First-principles data

O vacancy with 2 N in place of 2 O beside it near the interface of monoclinic HfO2(001) on amorphous SiO2, distance to interface 1 = 0.2 Å, in m-HfO2
functional: TASK
remark: one site in one model; involves a charge at which two N have bonded as N2 or its anion; the defect moves or rebonds away from this site; includes a wider rearrangement of the stack; its depth differs with its charge; the same calculation in HSE06 missed its lab check
transition level above valence band of monoclinic HfO2 (+6/+2): 2.28 eV